Calculated properties

We ran PBEsol on a (11-20)-oriented surface of AlCa2Rh (R3m) (8.4-Å-thick slab) and found that its specific surface energy is 0.9 J/m2.

When a (100)-oriented surface of Br2Cl4Cs2Te (I4/mmm) (7.5-Å-thick slab) is calculated with r2SCAN, the specific surface energy is 0.1 J/m2.

When the (001) surface of CoNi2Al2 (I4/mmm) (7.2 Å film) is calculated with r2SCAN, the specific surface energy is 2.5 J/m2.

We ran r²SCAN+D4 on the (11-20) surface of CaMg5As4 (P-3m1) (4.3 Å film) and found that its specific surface energy is 0.9 J/m2.

When the (0001) surface of Au3AgSn3 (R-3) (11.5 Å film) is calculated with r²SCAN+SOC (remark: doubtful: it includes the strain energy of another functional's geometry), the specific surface energy is 0.4 J/m2.

When a (11-20)-oriented surface of BiO6Ru2 (P-31m) (10.4-Å-thick slab) is calculated with BLYP (remark: doubtful: it includes the strain energy of another functional's geometry), the specific surface energy is 0.9 J/m2.

We ran PET-OMat-S (machine-learned potential) on the (110) surface of Sc2Zr3C4 (C2/m) (12.5 Å film) and found that its specific surface energy is 2.5 J/m2.

We ran HSEsol on a (100)-oriented surface of Al2Au3 (Pnma) (6.0-Å-thick slab) (remark: doubtful: it includes the strain energy of another functional's geometry) and found that its specific surface energy is 1.3 J/m2.

When the (110) surface of Cd2SeTe (Pmc21) (11.5 Å film) is calculated with r2SCAN, the specific surface energy is 0.3 J/m2.

We ran LDA on a (11-20)-oriented surface of MgPbSe3Sn (P3m1) (8.3-Å-thick slab) (remark: doubtful: it includes the strain energy of another functional's geometry) and found that its specific surface energy is 0.5 J/m2.

We ran N12-SX on a (100)-oriented surface of Cl4Cs2Mg (I4/mmm) (12.6-Å-thick slab) (remark: doubtful: it includes the strain energy of another functional's geometry) and found that its specific surface energy is 0.2 J/m2.

We ran SCAN on the (010) surface of Pb4SSe3 (C2/m) (8.6 Å film) (remark: doubtful: it includes the strain energy of another functional's geometry) and found that its specific surface energy is 0.3 J/m2.

We ran SevenNet-l3i5 (machine-learned potential) on a (100)-oriented surface of HfOTi2 (Cmmm) (11.4-Å-thick slab) and found that its specific surface energy is 1.0 J/m2.

When a (10-10)-oriented surface of AgGaIn2Sc4 (R-3m) (5.6-Å-thick slab) is calculated with WC (remark: doubtful: it includes the strain energy of another functional's geometry), the specific surface energy is 1.4 J/m2.

We ran PBEsol on a (110)-oriented surface of HgMgSe2 (I-42d) (4.2-Å-thick slab) and found that its specific surface energy is 0.3 J/m2.

When a (010)-oriented surface of GeMn6V5 (Cmmm) (18.1-Å-thick slab) is calculated with PBEsol (remark: doubtful), the specific surface energy is 3.6 J/m2.

We ran PET-OMAD-S (machine-learned potential) on the (110) surface of Sc2PdCu (P4/mmm) (6.9 Å film) and found that its specific surface energy is 1.3 J/m2.

We ran r2SCAN on the (11-20) surface of Ba2AuP (R-3m) (13.9 Å film) and found that its specific surface energy is 0.6 J/m2.

When the (010) surface of Pb2SnSSe2 (Imm2) (12.0 Å film) is calculated with HSE06, the specific surface energy is 0.1 J/m2.

When a (010)-oriented surface of Al3TaTi2 (Cmmm) (17.8-Å-thick slab) is calculated with MS-B86bl (remark: doubtful: it includes the strain energy of another functional's geometry), the specific surface energy is 1.7 J/m2.

We ran r²SCAN+D3(BJ)-ATM on a (11-20)-oriented surface of CdIn4SSb4 (R3m) (4.5-Å-thick slab) and found that its specific surface energy is 0.4 J/m2.

We ran r2SCAN on a (10-10)-oriented surface of Ni3Sr2 (P-3m1) (14.0-Å-thick slab) and found that its specific surface energy is 1.2 J/m2.

We ran PBEsol on a (010)-oriented surface of IrPdSi2 (P2_1/m) (8.8-Å-thick slab) and found that its specific surface energy is 2.1 J/m2.

When a (10-10)-oriented surface of Ge2HfNi3 (P6_3/mmc) (7.0-Å-thick slab) is calculated with SevenNet-0 (machine-learned potential), the specific surface energy is 1.3 J/m2.